Simulation summary

Q: What does r2SCAN give for SrB2C2 in I4/mcm?
A: The Sr phonon band center is 142 1/cm, the B phonon band center is 735 1/cm and the C phonon band center is 674 1/cm.

Q: What does r2SCAN give for KLiN2H4S2O6 in P21?
A: The K phonon band center is 118 1/cm, the Li phonon band center is 414 1/cm, the N phonon band center is 613 1/cm, the H phonon band center is 1718 1/cm, the S phonon band center is 664 1/cm and the O phonon band center is 494 1/cm.

Task: estimate the r2SCAN result for F7PSr in P-1, no. 2.
Answer: Sr phonon band center 133 1/cm, P phonon band center 626 1/cm and F phonon band center 368 1/cm

Q: What does r²SCAN+rVV10 give for As2CaSr2 in Ibam, no. 72?
A: The Sr phonon band center is 100 1/cm, the Ca phonon band center is 190 1/cm and the As phonon band center is 126 1/cm.

Q: What does r2SCAN give for Ba2Ir3O8 in C2/m, no. 12?
A: The first moment of the normalized phonon density of states is 335 1/cm, the first-moment Debye temperature is 643 K, the maximum phonon gap width Δω_max is 25 1/cm, the zero-point vibrational energy (ZPVE) is 62.3 meV atom⁻¹ and the cV(298 K) is 0.258 kJ/(kg K).

Task: estimate the r²SCAN+U result for Mg2NiO3 in P-3m1.
Answer: Mg phonon band center 349 1/cm, Ni phonon band center 231 1/cm and O phonon band center 443 1/cm

Task: estimate the r2SCAN result for Sc4GeTe3 in Cmmm.
Answer: Sc phonon band center 173 1/cm, Ge phonon band center 168 1/cm and Te phonon band center 109 1/cm

Q: What does r²SCAN+rVV10 give for Ba3LaS6Sc in R-3c, no. 167?
A: The Ba phonon band center is 88 1/cm, the La phonon band center is 119 1/cm, the Sc phonon band center is 218 1/cm and the S phonon band center is 207 1/cm.

Task: estimate the r2SCAN result for Ru5Si3 in Pbam, no. 55.
Answer: Ru phonon band center 184 1/cm and Si phonon band center 295 1/cm

Q: What does r²SCAN+rVV10 give for GaAlCl4 (gallium(I) tetrachloroaluminate) in Pnna, no. 52?
A: The Ga phonon band center is 57 1/cm, the Al phonon band center is 360 1/cm and the Cl phonon band center is 160 1/cm.

Q: What does r2SCAN give for Co2N4Sr5 in P4/ncc, no. 130?
A: The Sr phonon band center is 127 1/cm, the Co phonon band center is 204 1/cm and the N phonon band center is 382 1/cm.

Q: What does r²SCAN+U give for CoO6RuSr3 in C2/c, no. 15?
A: The Sr phonon band center is 147 1/cm, the Co phonon band center is 176 1/cm, the Ru phonon band center is 257 1/cm and the O phonon band center is 383 1/cm.

Task: estimate the r2SCAN result for rocksalt indium nitride in Fm-3m, no. 225.
Answer: In phonon band center 156 1/cm and N phonon band center 405 1/cm

Q: What does r²SCAN+U give for MgNiO8W2 in P1, no. 1?
A: The Mg phonon band center is 327 1/cm, the Ni phonon band center is 204 1/cm, the W phonon band center is 200 1/cm and the O phonon band center is 488 1/cm.

Q: What does r2SCAN give for KHoBeF6 in P21/m?
A: The K phonon band center is 115 1/cm, the Ho phonon band center is 149 1/cm, the Be phonon band center is 727 1/cm and the F phonon band center is 301 1/cm.

Task: estimate the r2SCAN result for K2Pt(CN)4 (potassium tetracyanoplatinate) in Pccn, no. 56.
Answer: K phonon band center 110 1/cm, Pt phonon band center 118 1/cm, C phonon band center 729 1/cm and N phonon band center 516 1/cm

Q: What does r2SCAN give for CaGeO3 wollastonite in P-1?
A: The Ca phonon band center is 220 1/cm, the Ge phonon band center is 300 1/cm and the O phonon band center is 447 1/cm.

Task: estimate the r²SCAN+rVV10 result for Cs2I6Po in Fm-3m, no. 225.
Answer: Cs phonon band center 38 1/cm, Po phonon band center 96 1/cm and I phonon band center 64 1/cm

Q: What does r2SCAN give for Cu3VO6 in Cmc21?
A: The Cu phonon band center is 217 1/cm, the V phonon band center is 405 1/cm and the O phonon band center is 441 1/cm.

Q: What does r2SCAN give for LiH2AsO4 (lithium dihydrogen arsenate) in Pna21, no. 33?
A: The Li phonon band center is 405 1/cm, the H phonon band center is 1563 1/cm, the As phonon band center is 313 1/cm and the O phonon band center is 458 1/cm.

Task: estimate the r2SCAN result for AuBe5 in F-43m, no. 216.
Answer: Au phonon band center 98 1/cm and Be phonon band center 464 1/cm

Q: What does r2SCAN give for AsSeTb in Pnma, no. 62?
A: The Tb phonon band center is 110 1/cm, the As phonon band center is 144 1/cm and the Se phonon band center is 154 1/cm.

Q: What does r2SCAN give for O6Ru2Sr in P-31m, no. 162?
A: The Sr phonon band center is 121 1/cm, the Ru phonon band center is 253 1/cm and the O phonon band center is 434 1/cm.

Q: What does r2SCAN give for SiO2 (silica) in R-3, no. 148?
A: The Si phonon band center is 614 1/cm and the O phonon band center is 542 1/cm.